First-principles data

We ran hybrid DFT (HSE06) on the point defect K_Y in YAG (yttrium aluminium garnet) and found that its nearest-neighbour K–O distance, charge state +1 is 2.44 Å, its off-center displacement of K (charge state +1) is 0.05 Å, its nearest-neighbour K–O distance, charge state 0 is 2.46 Å, its off-center displacement of K (charge state 0) is 0.01 Å, its nearest-neighbour K–O distance, charge state -1 is 2.47 Å and its off-center displacement of K (charge state -1) is 0.02 Å.